First-principles data

oxygen vacancy close to the interface between SiO2 and the polar faces of 4H-SiC (model 3), 0.8 Å into the amorphous SiO2 from interface 1, the Si face, (0001), of 4H-SiC against SiO2, at a site bonded to 2 Si; DFT-r2SCAN (remark: one site in one model; a metastable level in HSE06; the same calculation in HSE06 missed its lab check); thermodynamic transition level ε(+2/+1) relative to the 4H-SiC valence band maximum: 0.16 eV